| crystal | space group | case | functional | remark | ⁵³Cr quadrupole coupling constant [MHz] |
|---|---|---|---|---|---|
| 4H-carborundum | - | Cr substitutional on Si, 4H polytype, charge 0, spin 1, on the quasi-cubic site of Si, about C3v symmetry, nucleus: Cr with 4 C at 1.94 to 1.97 Å, part of the defect and with the most spin | r2SCAN on HSE06 geometries | not checked against measurements | -3.16 |
| alpha-quartz silicon(IV) oxide | #154 | Cr substitutional on Si, charge 0, spin 1, about C2 symmetry, nucleus: Cr with 4 O at 1.74 Å, part of the defect and with the most spin | r2SCAN on HSE06 geometries | not checked against measurements | 2.23 |